{"compound": "LaLuAl2O6", "space_group": "Imm2", "method": "GGA-PBEsol", "remark": "doubtful", "directionally averaged hole effective mass (harmonic mean) [m_0]": 0.996}
{"compound": "Ca2Ti2SnO8", "space_group": "C2/m, #12", "system": "-3% uniaxial strain along [001]", "method": "LDA", "remark": "doubtful", "directionally averaged hole effective mass (harmonic mean) [m_0]": 2.436}
{"compound": "In3Al2P3As2", "space_group": "Cm, #8", "method": "r²SCAN", "directionally averaged hole effective mass (harmonic mean) [m_0]": 0.238, "optical transition energy (median) [eV]": 4.556}
{"compound": "C4H7BrINS2", "space_group": "Cc, #9", "system": "-3% uniaxial strain along [100]", "method": "r2SCAN+D3(BJ)", "directionally averaged hole effective mass (harmonic mean) [m_0]": 2.102}
{"compound": "Ag2AuGaF6", "space_group": "C2/m, #12", "method": "HLE17", "directionally averaged hole effective mass (harmonic mean) [m_0]": 2.864}
{"compound": "Sr2AuAsO6", "space_group": "C2/m, #12", "system": "+0.75% biaxial strain in the (010) plane", "method": "GGA-PBEsol", "remark": "doubtful", "directionally averaged hole effective mass (harmonic mean) [m_0]": 3.069}
{"compound": "Ga4Te2SeS", "space_group": "R3m, #160", "method": "r2SCAN+D3(BJ)", "directionally averaged hole effective mass (harmonic mean) [m_0]": 0.323, "Voigt–Reuss–Hill shear modulus [GPa]": 18.66, "Young's modulus (Voigt–Reuss–Hill average) [GPa]": 46.10, "elastic constant C11 [GPa]": 92.48, "elastic constant C12 [GPa]": 23.42}
{"compound": "Li2SiF6", "space_group": "P321, #150", "system": "on the lattice of Li2GeF6", "method": "GGA-PBEsol", "remark": "doubtful: two programs disagree under PBEsol", "directionally averaged hole effective mass (harmonic mean) [m_0]": 5.318}